Calculations on Ta(N(CH3)2)2(NH3) adsorbed on N-terminated ε-TaN(10-11) with rev-vdW-DF2 yield a nearest-neighbour Ta_ads–N_surf distance of 2.19 Å, a minimum Ta-Ta bond length between adsorbate and surface of 2.71 Å, a nearest-neighbour N_ads–Ta_surf distance of 2.21 Å, a tantalum–carbon bond length in the adsorbate of 2.63 Å, a tantalum–hydrogen bond length in the adsorbate of 2.15 Å and a carbon–hydrogen bond length in the adsorbate of 1.14 Å.